When the reaction Ru(EtCp)2 → C14H17Ru* + H* (by C-H scission; Ru(EtCp)2 = bis(ethylcyclopentadienyl)ruthenium) at a full inhibitor layer of methanethiol (bound by MeSH → CH3S* + ½ H2; 6.3 per nm²) on bare (0001) face of ruthenium (in-plane cell area 1.57 nm²) is calculated with r2SCAN+rVV10 (remark: a spectator ligand has slipped on or left its metal; the inhibitors move aside, over an unknown barrier), the reacting C···H separation at the transition state is 1.59 Å, the reacting H···Ru separation at the transition state is 1.69 Å and the reacting C···Ru separation at the transition state is 2.25 Å.